Compound  Symmetry  Case  Method  Remark  Result  measured
K$_{2}$Cu$_{3}$Br$_{5}$  C2/m, No. 12  -  TPSS  -  computed smallest direct gap 1.582 eV  -
C$_{10}$H$_{12}$O$_{8}$  P$\bar{1}$, No. 2  under an applied pressure of 6 GPa  MGGAC  -  computed smallest direct gap 3.505 eV  -
La$_{2}$GeBr$_{2}$  P$\bar{3}$m1, No. 164  +2.25% [1$\bar{1}$00]/[11$\bar{2}$0] shear strain  TPSSh  -  computed smallest direct gap 0.742 eV  -
4H-SiC  -  +1.5% [1$\bar{1}$00]/[11$\bar{2}$0] shear strain  MS2  -  computed smallest direct gap 3.636 eV  unstrained SiC (3C, F-43m): smallest direct gap = 6.0 eV (298 K)
Au$_{2}$ZnSiSe$_{2}$Te$_{2}$  C2, No. 5  -  PBE0  -  computed smallest direct gap 2.146 eV  -
TeBr  C2/m  +1.12% shear strain between [010] and [100]  HSE06@PBE  -  computed smallest direct gap 1.548 eV  -
CO$_{2}$-III  Cmce, No. 64  -  DD-r2SCANH  -  computed smallest direct gap 12.48 eV  -
GaAlPAs  Pmm2, No. 25  (001) in-plane biaxial strain of -3%  LMBJ  -  computed smallest direct gap 2.232 eV  -
C$_{5}$FeO$_{5}$  C2/c, No. 15  -  LDA+U  -  computed smallest direct gap 3.641 eV  -
LiHTe  Pmc2$_{1}$, No. 26  +2.25% equibiaxial strain in (100), other strain components zero  HSE06@PBE  -  computed smallest direct gap 2.833 eV  -
Rb$_{3}$TaTe$_{4}$  I$\bar{4}$3m, No. 217  -  HSE06  -  computed smallest direct gap 2.082 eV; hole mass (harmonic mean over directions) 0.849 m_e  -
C5H8Te3  C2/c  at 6 GPa  GW (G0W0 from r2SCAN)  -  computed smallest direct gap 0.908 eV  -
BaCr$_{2}$O$_{5}$  Pmmn, No. 59  [001] axis strained by +4.5%, remaining dimensions unchanged  HSE06  -  computed smallest direct gap 2.845 eV; uniaxial stress, positive in tension 3.135 GPa  -
CaTiF$_{6}$  Fm$\bar{3}$m, No. 225  (001) in-plane biaxial strain of +2%  HSE06  -  computed smallest direct gap 6.938 eV; energy relative to the unstrained cell 5.673 meV/atom; mean in-plane stress, positive in tension 2.886 GPa  -
CdGa$_{2}$AsPO$_{7}$  R3, No. 146  -  TM  -  computed smallest direct gap 2.769 eV  -
Ca2GaNbO6  I4/m  on the lattice of Sr2GaNbO6  HSE06  -  computed smallest direct gap 5.126 eV  -
PbZrSi$_{2}$O$_{7}$  C2, No. 5  constrained to the CaZrSi$_{2}$O$_{7}$ lattice  HLE16  -  computed smallest direct gap 4.252 eV  -
YGaBr$_{6}$  Fm$\bar{3}$m, No. 225  -  revPBE0  -  computed smallest direct gap 2.660 eV  -
TlZnSbBr$_{6}$  P312, No. 149  -  HSE06  -  computed smallest direct gap 3.421 eV; hole mass (harmonic mean over directions) 2.147 m_e  -
CaCdC$_{2}$O$_{6}$  R$\bar{3}$, No. 148  constrained to the CaMgC$_{2}$O$_{6}$ lattice  DD-r2SCANH  -  computed smallest direct gap 9.196 eV  -
NaHTe  P2$_{1}$/m, No. 11  -  LDA  -  computed smallest direct gap 1.793 eV  -
Fr$_{2}$HfH$_{6}$  P$\bar{3}$m1, No. 164  -  HSE06  -  computed smallest direct gap 3.330 eV  -
thortveitite-type Zn$_{2}$V$_{2}$O$_{7}$  -  +5.4% [010]/[100] shear strain  GGA-PBEsol  doubtful: it relaxed to a cell whose proportions differ from the given one's by over 8%  computed smallest direct gap 2.118 eV  -
γ-MgH2  Pbcn  -0.8% uniaxial strain along [010]  HSE06  -  computed smallest direct gap 4.802 eV; hole mass (harmonic mean over directions) 1.043 m_e; energy relative to the unstrained cell 0.182 meV/atom; uniaxial stress, positive in tension -0.622 GPa  -
C$_{14}$H$_{14}$N$_{4}$O$_{4}$  P$\bar{1}$, No. 2  -  optB86b-vdW  -  computed smallest direct gap 1.622 eV  -
Rb$_{4}$K$_{8}$SbAsBi$_{2}$  Imm2, No. 44  -  PBE0  -  computed smallest direct gap 0.980 eV  -
GaSbO$_{4}$  C2/m, No. 12  -  r²SCAN  -  computed smallest direct gap 2.244 eV  -
Sn2Ge2SeSTe2  Pm  at 1 GPa  HSE06  -  computed smallest direct gap 0.500 eV  -
CSi$_{5}$  C222, No. 21  (010) in-plane biaxial strain of +4.5%  HSE06  -  computed smallest direct gap 0.426 eV  -
Bi$_{6}$Se$_{4}$S$_{2}$Te$_{3}$  Cm, No. 8  -  LDA  -  computed smallest direct gap 0.904 eV  -
C$_{6}$H$_{6}$N$_{4}$O$_{2}$  P$\bar{1}$, No. 2  (001) in-plane biaxial strain of +1.5%  HSE06+D3  -  computed smallest direct gap 4.055 eV; energy relative to the unstrained cell 0.229 meV/atom; mean in-plane stress, positive in tension 0.258 GPa  -
MgHgSn$_{2}$P$_{4}$  I$\bar{4}$, No. 82  -  HSE06  -  computed smallest direct gap 1.365 eV; hole mass (harmonic mean over directions) 0.287 m_e  -